{"formula": "tetragonal Sr2SnPbO6", "sg": "I4/m", "xc": "SevenNet-0 (machine-learned potential)", "formation energy [eV per atom]": -1.98}